When BaCuSe2 [P4/nmm, No. 129] is calculated with r²SCAN+rVV10, the net moment is 0.00 μB per atom.
When iridarsenite (IrAs2) is calculated with HSE06, the calculated least direct gap is 1.61 eV.
We ran HSE06 on langasite-type Ba3Fe3NbSi2O14 and found that its calculated least direct gap is 4.28 eV, its density is 4.74 g/cm³ and its energy above competing phases is -8 meV/atom.
When Pr3NbO7 [Cmcm] is calculated with HSE06 with spin-orbit coupling where it matters, at 300 K (remark: without spin-orbit coupling), the density-of-states mass of the electrons in HSE06 is 7.39 mₑ.
When Mg7CuZn16As16 [C2/m, No. 12] is calculated with B3LYP, the energy of formation is -0.36 eV per atom.
When AlV3O9 [C2/c, No. 15] is calculated with DD-r²SCANH, the calculated band gap is 5.09 eV.
We ran r²SCAN+rVV10 on Ag8Hg16In7IrSe32 [P1, No. 1] and found that its largest atomic moment is 0.73 μB, its magnetisation is 0.00 T, its size of the spin polarisation at Fermi level is 0.00 % and its lead of parallel spins over the best other order is -9 meV per magnetic atom.
We ran r²SCAN on the (011) Ni2GaS3 surface [Pnma, No. 62] and found that its surface energy is 0.63 J/m².
When the (11-20) La2MgAl3 surface [R-3m, No. 166] is calculated with r²SCAN+rVV10, the work function is 3.80 eV.
We ran PBEsol on Y15ScAu16 [Fm-3m] and found that its volume is 22.2 Å³ per atom.
When Ag2CdGeTe4 [I-4, No. 82] (start: HSE06) is calculated with GW (G0W0@HSE06), the calculated band gap is 1.03 eV.
When HfW2O8 [P2_13, No. 198] is calculated with r²SCAN, the density is 5.80 g/cm³, the energy above competing phases is 40 meV/atom and the cohesive energy is 6.77 eV/atom.